Simulation summary

With rMS-RPBEl, we obtain for a (1 1 0)-oriented surface of indium gallium antimonide InGa<sub>2</sub>Sb<sub>3</sub> [Cmc2<sub>1</sub>, orthorhombic] (13.0 Å film) (remark: doubtful: it includes the strain energy of another functional's geometry) a surface energy of 0.3 J/m2.

Calculations on a (1 0 0)-oriented surface of platinum tin sulfide PtSnS [Pca2<sub>1</sub>, orthorhombic] (9.2 Å film) with HSE12 (remark: doubtful: it includes the strain energy of another functional's geometry) yield a surface energy of 1.1 J/m2.

Calculations on a (0 0 1)-oriented surface of Pt-Cu compound Pt<sub>2</sub>Cu [Cmcm, orthorhombic] (9.7 Å film) with rMS-RPBEl (remark: doubtful: it includes the strain energy of another functional's geometry) yield a surface energy of 2.0 J/m2.

Calculations on a (0 0 1)-oriented surface of platinum gallium silicide Pt<sub>2</sub>GaSi [P2<sub>1</sub>/m, monoclinic] (12.5 Å film) with WC (remark: doubtful: it includes the strain energy of another functional's geometry) yield a surface energy of 1.6 J/m2.

Calculations on the (11-20) surface of MgCd4S3Se2 [R3m] (8.3 Å film) with MS0 (remark: doubtful: it includes the strain energy of another functional's geometry) yield a surface energy of 0.4 J/m2.

Calculations on a (11-20)-oriented surface of francium osmium fluoride FrOsF<sub>6</sub> [R-3, rhombohedral] (8.1 Å film) with r2SCAN+D3(BJ)-ATM (remark: doubtful: it includes the strain energy of another functional's geometry) yield a surface energy of 0.1 J/m2.

With PBEsol, we obtain for a (11-20)-oriented surface of Rb-Na-Tl-Bi compound RbNaTlBi [R3m, rhombohedral] (7.9 Å film) a surface energy of 0.2 J/m2.

With PBEsol, we obtain for a (0 0 1)-oriented surface of Ag-Al compound AgAl<sub>6</sub> [I4/mmm, tetragonal] (13.7 Å film) a surface energy of 1.2 J/m2.